Computed values

Crystal & Space group & Case & Functional & Remark & Workfunction [eV] \\
\hline
orthorhombic As2 Ca1 Pd1(001) slab & Cmcm, no. 63 & film thickness 6.9 Å & MS-B86bl & - & 3.96 \\
rhombohedral Ir2 Pt1 Sc4(10$\bar{1}$1) slab & R$\bar{3}$m, no. 166 & film thickness 11.5 Å & r2SCAN & - & 2.96 \\
orthorhombic F5 Rb2 Ti1(010) slab & Immm, no. 71 & film thickness 12.6 Å & r2SCAN+D3(BJ)-ATM & - & 2.43 \\
α-triniobium octabromide & - & free-standing 2D crystal, 2 layers thick & LDA & - & 4.71 \\
orthorhombic Ag1 Cu6(110) slab & Immm, no. 71 & film thickness 8.4 Å & r2SCAN & - & 4.73 \\
hexagonal Cu3 Ga2 Mg1(10$\bar{1}$0) slab & P6$_{3}$/mmc, no. 194 & film thickness 10.8 Å & WC & - & 4.52 \\
L21 MnRu$_{2}$Ga(110) slab & - & film thickness 4.2 Å & r2SCAN & not the ground state; doubtful & 4.43 \\
ScAgSn & P63mc & (10-10) surface, 15.8 Å film & r2SCAN & - & 4.56 \\